{"formula": "Fe1 Ni1 Pd1 Pt1", "sg": "Pmmm", "xc": "PBE", "magnetic moment per atom [μ_B/atom]": 1.18}
{"formula": "Mg4 N4 Re1", "sg": "P-43m", "case": "+3% biaxial strain in the (001) plane", "xc": "PBE", "magnetic moment per atom [μ_B/atom]": 0.22}
{"formula": "double perovskite Sr2NiTeO6", "sg": "C2/m", "case": "on the lattice of Sr2ZnTeO6", "xc": "PBEsol", "magnetic moment per atom [μ_B/atom]": 0.20}
{"formula": "RuIrCo", "sg": "Imm2", "xc": "PBE", "magnetic moment per atom [μ_B/atom]": 0.27}
{"formula": "NaFeW2O8 (sodium iron double tungstate)", "sg": "P2/c", "xc": "r²SCAN", "magnetic moment per atom [μ_B/atom]": 0.00}
{"formula": "Ba2 Cu3 O7 Pr1", "sg": "Pmmm", "xc": "PBEsol", "magnetic moment per atom [μ_B/atom]": 0.08}
{"formula": "Co4 Ge1 Mn2 Sb1", "sg": "R-3m", "case": "-3% biaxial strain in the (0001) plane", "xc": "PBE", "magnetic moment per atom [μ_B/atom]": 1.28}
{"formula": "SrMn2As2", "sg": "P-3m1", "xc": "PBEsol", "remark": "not the ground state", "magnetic moment per atom [μ_B/atom]": 0.92}
{"formula": "NiO (nickel oxide)", "sg": "R-3m", "case": "+5.4% shear strain between [1-100] and [0001]", "xc": "PBE", "magnetic moment per atom [μ_B/atom]": 0.00}
{"formula": "Fe1 Pd2 Pt1", "sg": "Pmmm", "case": "on the lattice of FeCo2Pt", "xc": "r²SCAN", "magnetic moment per atom [μ_B/atom]": 1.01}
{"formula": "K2Mn6O7", "sg": "P42/mnm", "xc": "r²SCAN", "magnetic moment per atom [μ_B/atom]": 0.00}
{"formula": "Mo1 Se3 Y1", "sg": "P3m1", "case": "+1.2% biaxial strain in the (0001) plane", "xc": "LDA", "magnetic moment per atom [μ_B/atom]": 0.20}
{"formula": "Ca1 Mn4 O8", "sg": "R-3m", "xc": "MS2", "magnetic moment per atom [μ_B/atom]": 0.77}
{"formula": "LiMnO2 (lithium manganese(III) oxide)", "sg": "P2/c", "case": "+3% shear strain between [001] and [010]", "xc": "PBE", "magnetic moment per atom [μ_B/atom]": 0.00}
{"formula": "Fe1 Ge2 La2 Mo1", "sg": "P-4m2", "xc": "PBE", "magnetic moment per atom [μ_B/atom]": 0.30}
{"formula": "Na4Eu2SiAs4", "sg": "Cc", "xc": "PBE+U", "magnetic moment per atom [μ_B/atom]": 0.64}